Zn solute at the fcc Ir Σ3 (111)[1-10] STGB (coherent twin), solute coverage of 1.3 nm⁻² | GGA-PBEsol (remark: the same calculation in r2SCAN missed its lab check) | segregation energy at the most stable site, relative to the most stable site in bulk Ir (negative = bound): -0.21 eV